Computed values

- Cu5 Zr1(1 0 0) surface (F-43m), terminated by a half layer of Cu over 2 Cu: r²SCAN specific surface energy 1.8 J/m^2
- Ga2 Pu1(10-10) surface (P6/mmm), terminated by a half layer of Pu over Ga: r²SCAN specific surface energy 1.3 J/m^2
- SnTe (stannous telluride) (Pnma), (1 0 1)-oriented surface, terminated by Sn over Sn: r²SCAN+rVV10 specific surface energy 0.3 J/m^2
- N1 Ti2 Zr1(1 1 0) surface (Cmmm), terminated by a half layer of Zr over Ti: r²SCAN specific surface energy 2.3 J/m^2